DFT results

[dielectric-dependent r2SCAN hybrid on r2SCAN geometries] SiC [P63mc], Fe on Si's site at the C core of the basal 30° Shockley partial, 4H polytype, Burgers vector 1/3⟨1-100⟩, line along ⟨11-20⟩, glide plane (0001), core structure: glide set, with its core atoms paired along the line, one defect per 12.3 Å of line (remark: the same calculation in r2SCAN missed its lab check in Si): dislocation binding energy of the defect with charge -1, positive if attractive = 0.74 eV
[RPBE on PBEsol geometries] Ta [Im3̄m], Si solute substituting for Ta at the 71° mixed dislocation with Burgers vector 1/2⟨111⟩, 1/2⟨111⟩(110) slip system, dislocation line along ⟨111⟩, one defect every 8.5 Å along the dislocation (remark: the same calculation in r2SCAN missed its lab check): defect–dislocation interaction energy, with attraction counted as positive = 1.16 eV
[HSE06 on r2SCAN geometries] Si [Fd3̄m], zinc replacing silicon at the Frank partial dislocation bordering an inserted extra plane, Burgers vector 1/3⟨111⟩, line along ⟨110⟩, fault plane (111), core structure: 5/7 ring, with every atom fourfold, one defect per 15.4 Å of line (remark: the same calculation in r2SCAN missed its lab check): defect–dislocation binding energy at midgap EF, q = 0 at the core and q = -1 in the bulk, positive for attraction = 2.13 eV, dislocation binding energy of the defect with charge 0, positive if attractive = 2.48 eV
[DFT (r2SCAN)] AlAs [F4̄3m], As_Al at the Al core of the 90° Shockley partial dislocation, Burgers vector 1/6⟨112⟩, line along ⟨110⟩, glide plane (111), core structure: glide set, with the double-period reconstruction, one defect per 16.1 Å of line (remark: this method missed its lab check in Si; includes the potential of a charged line, which depends on the cell): defect–dislocation binding energy at EF = EV + 0.78 eV, positive for attraction = 2.14 eV, defect–dislocation binding energy at EF = EV + 1.29 eV, positive for attraction = 1.54 eV
[DFT (PBEsol)] Pt [Fm3̄m], O interstitial at the (1/2)⟨110⟩ dislocation of 60° character, 1/2⟨110⟩(111) slip system, dislocation line along ⟨110⟩, one defect every 8.3 Å along the dislocation (remark: the same calculation in r2SCAN missed its lab check in other metals): defect–dislocation interaction energy, with attraction counted as positive = 1.24 eV
[HSE06 on r2SCAN geometries] GaP [F4̄3m], O_P at the P core of the 30° Shockley partial dislocation, Burgers vector 1/6⟨112⟩, line along ⟨110⟩, glide plane (111), core structure: glide set, with its core atoms paired along the line, one defect per 15.4 Å of line (remark: the same calculation in r2SCAN missed its lab check in Si; includes the potential of a charged line, which depends on the cell): defect–dislocation binding energy at midgap EF, q = -1 at the core and q = +1 in the bulk, positive for attraction = 1.95 eV, dislocation binding energy of the defect with charge +1, positive if attractive = 0.51 eV, dislocation binding energy of the defect with charge -1, positive if attractive = 2.58 eV
[DFT (r2SCAN)] AlSb [F4̄3m], Al-site Ge at the 90° Sb-core Shockley partial, Burgers vector 1/6⟨112⟩, line along ⟨110⟩, glide plane (111), core structure: glide set, with the double-period reconstruction, one defect per 17.5 Å of line (remark: this method missed its lab check in Si; includes the potential of a charged line, which depends on the cell): defect–dislocation binding energy at EF = EV + 0.31 eV, positive for attraction = -0.03 eV, defect–dislocation binding energy at EF = EV + 0.77 eV, positive for attraction = 1.05 eV
[DFT (r2SCAN)] GaN [P6₃mc], O_N at the perfect basal screw dislocation, Burgers vector 1/3⟨11-20⟩, line along ⟨11-20⟩, core structure: shuffle set, in the middle of a six-membered ring, one defect per 12.7 Å of line (remark: this method missed its lab check in Si): defect–dislocation binding energy at EF = EV + 0.16 eV, positive for attraction = 0.63 eV, defect–dislocation binding energy at EF = EV + 2.15 eV, positive for attraction = 0.63 eV
[dielectric-dependent r2SCAN hybrid on r2SCAN geometries] BP [F4̄3m], Cu interstitial at the B-core 30° Shockley partial dislocation, Burgers vector 1/6⟨112⟩, line along ⟨110⟩, glide plane (111), core structure: glide set, with its core atoms paired along the line, one defect per 12.8 Å of line (remark: the same calculation in r2SCAN missed its lab check in Si; includes the potential of a charged line, which depends on the cell): dislocation binding energy of the defect with charge +1, positive if attractive = 1.95 eV
[DFT (r2SCAN)] C [Fd3̄m], Ti substituting for C at the 30° Shockley partial, Burgers vector 1/6⟨112⟩, line along ⟨110⟩, glide plane (111), core structure: glide set, with its core atoms paired along the line, one defect per 10.1 Å of line (remark: this method missed its lab check in Si): dislocation binding energy of the defect with charge 0, positive if attractive = 3.88 eV, dislocation binding energy of the defect with charge -1, positive if attractive = 4.39 eV
[DFT (r2SCAN)] GaSb [F4̄3m], Ge_Sb at the Sb core of the 90° Shockley partial dislocation, Burgers vector 1/6⟨112⟩, line along ⟨110⟩, glide plane (111), core structure: glide set, with the double-period reconstruction, one defect per 17.3 Å of line (remark: this method missed its lab check in Si; includes the potential of a charged line, which depends on the cell): defect–dislocation binding energy at EF = EV + 0.07 eV, positive for attraction = 0.41 eV, defect–dislocation binding energy at EF = EV + 0.35 eV, positive for attraction = 0.41 eV
[r2SCAN on PBEsol geometries] W [Im3̄m], W-site Hf impurity at the screw dislocation (b = 1/2⟨111⟩), Burgers vector b = 1/2⟨111⟩, ξ = ⟨111⟩, linear defect density of 1 per 8.2 Å (remark: this method missed its lab check): defect–dislocation interaction energy, with attraction counted as positive = 0.13 eV